{"formula": "SrTiO3", "sg": "P4/mmm", "case": "Ta substituting for Ti, under -0.75% of biaxial strain in the (001) plane, 1 in 8", "xc": "optB88-vdW", "remark": "doubtful: it includes the strain energy of another functional's geometry", "substitution energy E_sub [eV]": 0.80}
{"formula": "RhRuO4", "sg": "P2_1/c, no. 14", "xc": "SevenNet-l3i5 (machine-learned potential)", "isotropic shear modulus μ (Hill approximation) [GPa]": 79.69, "VRH Young's modulus [GPa]": 215.9, "Poisson's ratio νH in the Hill approximation": 0.354}
{"formula": "Zn6SSe4Te", "sg": "P3m1", "case": "neutral Zn interstitial, 36-atom cell", "xc": "PBE+D3(BJ)", "remark": "doubtful", "calculated largest energy gap near the Fermi level [eV]": 0.409}
{"formula": "B1 ZrN", "xc": "optB88-vdW", "average DOS within approximately ±0.2 eV of the Fermi level [states/eV per atom]": 0.330, "mean magnitude of the group velocity on the Fermi surface [10⁵ m/s]": 10.24}